First-principles data

RbNaTa₂O₆ (space group P4/mmm, #123)
functional: DFT (r2SCAN)
theoretical density: 7.42 g/cc
formation energy with respect to competing phases: 24 meV/atom
atomization energy per atom: 6.33 eV atom⁻¹